First-principles data

formula; symmetry; system; method; remark; result
Pd4Te; Fdd2; (010) surface, 9.9 Å film; r²SCAN; -; work function 4.5 eV
Ba2Au3InGa4; P-4m2; neutral Ga-on-Au antisite (5-fold site), 30-atom cell; DFT-LDA; -; density of states within about 0.4 eV of the Fermi level 0.473 states/eV per atom
barium tungsten oxide BaWO₄; C2/c; Sb dopant on a W site, 1 in 4; MVS; -; "net spin moment of the cell 1 μB; largest spin moment on one atom 0.171 μB"
K3Ta2PbO9; P-3m1; neutral Pb-on-Ta antisite, 30-atom cell, from the pure elements; TM; doubtful: it includes the strain energy of another functional's geometry; defect formation energy 9.8 eV
intermetallic PdAgZn₂; Fm3̄m; (1 1 0) facet, 10.8 Å film; TM; -; density of states within about 0.2 eV of the Fermi level 0.349 states/eV per atom
lithium ruthenium oxide LiRuO₃; C2/m; neutral O vacancy (site 1 of 2), 30-atom cell, from the pure elements; HSE; doubtful: it includes the strain energy of another functional's geometry; defect formation energy 2.0 eV
trirutile NiTa₂O₆; -; Mo dopant on a Ni site, 1 in 4; r²SCAN; -; "lattice constant a 4.752 Å; lattice constant c 9.116 Å; mean distance from the doped site to its 6 nearest neighbours 2.100 Å; change in volume per atom 1.401 %"
ordered InAs₀.₂₅P₀.₂₅Sb₀.₅; I4̄; -; DFT-LDA; -; energy of mixing from In2PSb and In2AsSb in the I-42d structure 0.751 meV/atom
TiGe3O8; P2/m; neutral O interstitial, 48-atom cell, from the pure elements; DFT-LDA; doubtful: it includes the strain energy of another functional's geometry; defect formation energy 1.9 eV
orthorhombic PtSi; Pnma; (1 1 0) facet, 9.1 Å film; GAM; -; density of states within about 0.2 eV of the Fermi level 0.350 states/eV per atom
Fr₂TeS₂; Cmc2₁; (1 1 0) facet, 19.2 Å film; TASK; -; electron affinity 1.1 eV
titanium tantalum germanide Ti₃Ta₃Ge₄; C2; neutral Ti vacancy (site 1 of 2), 30-atom cell, from the pure elements; DFT-LDA; doubtful: it includes the strain energy of another functional's geometry; defect formation energy 3.4 eV